Computed values

[LAK on r2SCAN geometries] low-density a-InGaZnO₄ (ρ = 4.75 g/cm³), Ga atom (neighbours O at 1.83, 1.85 and 1.86 Å; H at 1.60 Å; nearest metal Zn at 3.12 Å; 1.6 Å from the defect) at an O vacancy holding one H (charge +1; as H on metal; the missing O was bonded to 2 In, 1 Ga and 1 Zn; nearest metals Zn at 2.1 Å, Ga at 2.2 Å, In at 2.6 Å, In at 2.7 Å and Ga at 3.3 Å) (remark: such values missed their lab check; a learned potential made the glass): quadrupole coupling C_Q of ⁷¹Ga = 11.2 MHz, field-gradient asymmetry η = 0.67
[HSE06 on r2SCAN geometries] amorphous Ga2O3, Ga atom (with a share of the trapped electrons; neighbours O at 1.87, 1.87 and 1.88 Å; nearest metal Ga at 2.36 Å; 4.85 Å from the defect) at an O vacancy holding one H (charge -1; as H on metal; the missing O was bonded to 3 Ga; nearest metals Ga at 1.6 Å, Ga at 1.9 Å, Ga at 2.4 Å, Ga at 3.2 Å and Ga at 3.5 Å) (remark: such values missed their lab check; a learned potential made the glass; metals trap two of the electrons, and in HSE06 such forms are almost never as stable as charge +1): quadrupole coupling C_Q of ⁷¹Ga = -27.5 MHz, field-gradient asymmetry η = 0.26
[DFT (r2SCAN)] non-crystalline Ga-Zn oxide of metal composition Ga:Zn = 1:2, Ga atom (bonded to 5 O; 3.84 Å from the defect) at interstitial H (charge +1; as a hydroxyl; nearest metals Ga at 2.4 Å, Zn at 2.5 Å, Zn at 2.5 Å, Zn at 2.6 Å and Zn at 2.8 Å) (remark: such values missed their lab check; a learned potential made the glass; includes a lasting rearrangement of the glass; the sign means little, as η is near 1): quadrupole coupling C_Q of ⁷¹Ga = 27.0 MHz, field-gradient asymmetry η = 0.94
[r2SCAN with semicore states] a-In–Ga–Zn–O with cation ratio In:Ga:Zn = 4:2:3, Ga atom (bonded to 4 O at 1.80 to 1.92 Å), defect-free quenched configuration #1 (remark: such values missed their lab check; a learned potential made the glass): quadrupole coupling C_Q of ⁷¹Ga = 21.6 MHz